Simulation summary

free-standing HfO2 slab (parent phase: monoclinic P21/c, orientation: (001), cation layers: 6), double-sided HF adsorption, 1 per side per 26 Å² cell
functional: one-shot HSE06 on r²SCAN+rVV10 orbitals and geometries
remark: not checked against measurements; sensitive to the arrangement of H
change in ionization potential relative to the bare film (from the bulk VBM, averaged over both surfaces): 0.09 eV

free-standing Hf0.5Zr0.5O2 slab (parent phase: monoclinic P21/c, orientation: (001), cation layers: 6), alternating Hf/Zr layers, coverage of 1 H2O per 27 Å² surface cell on each side
functional: one-shot HSE06 on r²SCAN+rVV10 orbitals and geometries
remark: not checked against measurements; sensitive to the arrangement of H
change in ionization potential relative to the bare film (from the bulk VBM, averaged over both surfaces): -0.60 eV

free-standing ZrO2 slab (parent phase: monoclinic P21/c, orientation: (011), cation layers: 8), double-sided H2O adsorption, 2 per side per 38 Å² cell
functional: one-shot HSE06 on r²SCAN+rVV10 orbitals and geometries
remark: not checked against measurements; sensitive to the arrangement of H
change in ionization potential relative to the bare film (from the bulk VBM, averaged over both surfaces): 0.44 eV